TlPuO3 (Fd-3m) was studied in r²SCAN+U, where its hull distance equals 162 meV atom⁻¹ and its ρ_calc equals 9.19 g/cm^3.